{"compound": "beta-NaFeO2-type lithium thioindate", "system": "(100) surface plane, thickness t = 13.8 Å", "method": "optB88-vdW", "remark": "doubtful: it includes the strain energy of another functional's geometry", "surface energy [J/m2]": 0.66}
{"compound": "ThSiSe", "space_group": "I4/mmm", "system": "Ni substituting for Si, 1 in 10", "method": "r2SCAN meta-GGA", "lattice constant a [Å]": 4.021, "lattice constant c [Å]": 17.56, "mean distance from the doped site to its 8 nearest neighbours [Å]": 2.788, "change in volume per atom [%]": -0.140}
{"compound": "Ti2ZnN MAX phase", "system": "substitutional phosphorus on the nitrogen site, sublattice concentration 1/8", "method": "MACE-MPA-0 (machine-learned potential)", "substitution energy [eV]": 3.11}
{"compound": "Ti2PtSi2", "space_group": "P4/mbm", "system": "neutral B interstitial, 30-atom cell", "method": "r2SCAN+SOC", "density of states within about 0.4 eV of the Fermi level [states/eV per atom]": 0.496}
{"compound": "triclinic K2 N2 O5", "space_group": "P1", "method": "HISS", "remark": "doubtful: the cell isn't fully relaxed", "calculated widest gap near the Fermi level [eV]": 5.256, "calculated gap between filled and empty levels [eV]": 5.256}
{"compound": "monoclinic yttrium zirconium antimonide (Y5ZrSb6)", "space_group": "C2/m", "system": "neutral missing yttrium atom (site 2 of 3), 36 atoms/cell", "method": "r2SCAN meta-GGA", "density of states within about 0.4 eV of the Fermi level [states/eV per atom]": 0.206}
{"compound": "tetragonal intermetallic Mg2Y3ScPd6", "space_group": "I4mm", "method": "MACE-MPA-0 (machine-learned potential)", "transverse speed of sound in a polycrystal [km/s]": 2.121, "elastic Debye temperature [K]": 263.7}
{"compound": "monoclinic Al1 As2 In2 Sb1", "space_group": "Cm", "system": "(010) surface plane, thickness t = 6.5 Å", "method": "GGA-PBEsol", "ionization energy [eV]": 4.91}